Computed values

When the neutral point defect v_Sr in tetragonal NO2SrTa (space group P4mm) (30-atom cell, chemical potentials of the pure elements) is calculated with SevenNet-0 (machine-learned potential), the defect formation energy is 5.62 eV.
When the neutral point defect Ti_Nb in trigonal K3Nb2O9Ti (space group P-3m1) (30-atom cell, chemical potentials of the pure elements) is calculated with mBEEF (remark: doubtful: it includes the strain energy of another functional's geometry), the defect formation energy is 1.48 eV.